Simulation summary

[PBEsol+SOC] hexagonal Ni6CoPt in P-6m2 (remark: doubtful: it includes the strain energy of another functional's geometry): alloy formation enthalpy from the P63/mmc parent compounds Ni3Pt and Ni3Co = 10.79 meV/atom